Calculated properties

TaW2Mo3N6 (#156), +1.5% equibiaxial strain in (11-20) by PET-OMAD-S (machine-learned potential) => atomic volume 11.9 Å^3/atom
HfSn2SiO8 (#65), -1.5% equibiaxial strain in (001) by MACE-MPA-0 (machine-learned potential) => E(ε) − E(0) 5.489 meV atom⁻¹, average of the two in-plane principal stresses (tension taken as positive) -5.309 GPa
trigonal Y2O2S by MACE-MPA-0 (machine-learned potential) => atomic volume 16.7 Å^3/atom
Ba2Zr2V3O12 (#148) by PBEsol => crystal density 5.800 g/cm³, mean nearest-neighbor separation 1.981 Å, length of lattice vector a 5.327 Å, lattice constant c 28.03 Å, average distance from the V site to the atoms in its nearest-neighbour shell 1.896 Å
ThNi2Ge2 (#139), +1.5% equibiaxial strain in (001) by r2SCAN => lowest Γ-point phonon frequency excluding acoustic modes (imaginary reported as negative) 19.09 cm⁻¹
Mn3InC (#221), ferromagnetic by PBEsol => magnetic moment per atom 0.85 Bohr magnetons per atom
NaMgAs (#129) by GW (G₀W₀@PBE) => calculated band-gap energy 1.69 eV
GeSb2S4 (#119) by PET-OMat-S (machine-learned potential) => atomic volume 23.5 Å^3/atom
SnGeSi2O8 (P2/m) by PBE (remark: doubtful: it includes the strain energy of another functional's geometry) => heat of formation -2.02 eV/atom
WZrN2 (#194) by PBE => N(E) within ~0.2 eV of EF 0.480 states/eV per atom
HfTaAlC (P-3m1) by PET-MAD-S 1.6 (machine-learned potential) => heat of formation -0.69 eV/atom
MnNi2Sb (#123), P4/mmm site ordering, fraction of unlike pairs = 67% by PET-OMat-S (machine-learned potential) => energy relative to the Fm-3m ordering 32.41 meV atom⁻¹
GeSi3 (#160) by GFN1-xTB (tight binding) (remark: doubtful: the gap is so narrow that the bands may be inverted) => average electron effective mass 0.32 m₀
BeCd4Se2Te3 (#8) by PBEsol+D3(BJ) => calculated band-gap energy 0.54 eV
ScYO3 (R3c) by MACE-MPA-0+D3(BJ) (machine-learned potential) => atomic volume 12.9 Å^3/atom
YScIn2N4 (#6), +1.5% equibiaxial strain in (001) by r2SCAN => distance from indium to the furthest atom in its first coordination sphere 2.418 Å, relative change in the (001) interplanar spacing -0.782 %
Pb2TiSnO6 (#99), +1% [001] uniaxial strain, lateral dimensions fixed by PBEsol => calculated direct gap Eg,dir 2.145 eV
Tl2InCl3 (Cmmm) by WC => harmonic average of the effective mass of holes over crystal directions 0.361 m₀
CdZnO2 (#160) by r2SCAN => atomic volume 13.9 Å^3/atom
W2Si3Ge (#38), +1.6% equibiaxial strain in (001) by r2SCAN => length of lattice vector a 4.658 Å, b 4.658 Å, lattice constant c 7.854 Å, crystal density 10.22 g/cm³, mean nearest-neighbor separation 2.592 Å, min. Si–1NN distance 2.558 Å
LuLaTa2O8 (#3) by SevenNet-l3i5 (machine-learned potential) => atomic volume 13.3 Å^3/atom
WMo3N4 (P-6m2), -3% uniaxial strain along [0001] by LDA => atomic volume 9.6 Å^3/atom
delafossite AgInO2 (R-3m) by PBEsol => compression modulus 124 GPa
Mg4GeSnO8 (#156) by PBE => atomic volume 11.9 Å^3/atom